Mg2Al2Te4Se (P-3m1, no. 164), uniaxially strained by -1% along [1-100]; rVV10 (remark: without LO-TO splitting); highest phonon wavenumber at q = 0 (without LO–TO splitting) 390 cm⁻¹
SrCuH3 (Cmc21), at 10 GPa; HISS; calculated lowest direct band-gap energy E_dir 2.828 eV
Hf2AlC (R-3m); SCAN+rVV10; average volume per atom 16.2 A^3/atom
LuRhH6 (R-3m, no. 166); r2SCAN meta-GGA; calculated lowest direct band-gap energy E_dir 2.279 eV
ZrSn3S6Se2 (C2/m, no. 12); GW (G0W0@r2SCAN); calculated electronic band gap 1.19 eV
TaVTi4Ga2 (I4/mmm), on the lattice of TaVMn4Ga2; r2SCAN meta-GGA; average nearest-neighbor distance 2.641 angstrom; average Ti-site bond length (14 nearest neighbors) 2.815 angstrom
Na2Ag2Br3I (C2, no. 5); r2SCAN+D3(BJ)-ATM; calculated electronic band gap 2.76 eV
Al4AsSb3 (P3m1, no. 156), uniaxially strained by -1.5% along [0001]; LMBJ; calculated lowest direct band-gap energy E_dir 0.844 eV
PtZn2Al (P6_3/mmc, no. 194); DFT-LDA; calculated electronic band gap 0.00 eV
SnSe (Fmm2, no. 42), P = 1 GPa; rVV10 (remark: without LO-TO splitting); highest phonon wavenumber at q = 0 (without LO–TO splitting) 157 cm⁻¹
MgZn2Cd3Se3Te3 (Cm); HSE06 hybrid DFT; electron band mass 0.14 m₀
Cu2Hg2In2Te3S3 (P1); r2SCAN+D4; E_form -0.39 eV per atom
Ir3Al5 (P2/m); HSE12s+SOC; average volume per atom 15.6 A^3/atom
Tl2SnTe (I-42d); DFT (PBEsol); softest optical mode frequency at q = 0 (negative if unstable) 14.29 cm⁻¹
CaHfN2 (R-3m, no. 166); HSE06 hybrid DFT; average volume per atom 12.9 A^3/atom
CsRbCd2P2 (P4mm, no. 99); HSE06 hybrid DFT; calculated lowest direct band-gap energy E_dir 1.326 eV